orthorhombic intermetallic NbW3 [Immm] by MACE-MPA-0 (machine-learned potential) -> elastic Debye temperature 366.6 K
rhombohedral intermetallic V7Fe6 [R-3m], (10-11) surface, 4.0-Å-thick slab by GGA-PBEsol (remark: doubtful) -> net moment 1.03 μB/atom
CaNbIr2Al [I-4m2], (100) surface, 6.2 Å film by r²SCAN -> work function 3.92 eV
rhombohedral cadmium zinc indium oxide CdZnIn4O8 [R3m], neutral In vacancy (6-fold site), 28-site supercell by DSH (remark: doubtful) -> calculated widest gap near the Fermi level 2.141 eV
rhombohedral ordered Cd0.4Zn0.6O [R-3m], Mn on the Zn site (site 1 of 2), substitution level 1/12 by r2SCAN+rVV10 (remark: doubtful: the moment doesn't fit the electron count, so bands are partly filled on this k-mesh) -> net spin moment of the cell 4.829 μB, largest spin moment on one atom 4.242 μB
hexagonal magnesium nickel silicide Mg2NiSi [P6_3/mmc], (10-10) surface, 10.6-Å-thick slab by HSE12s -> work function 3.44 eV
Bi5GePt3, (10-10)-oriented film, ≈11-Å-thick layer with the outermost Bi substituted by Sb, indices in the ordered crystal's lattice basis by LDA -> work function 4.77 eV
tetragonal intermetallic PtPd9Sn2 [P4/mmm] by r²SCAN -> density of states within about 0.4 eV of the Fermi level 0.845 states/eV per atom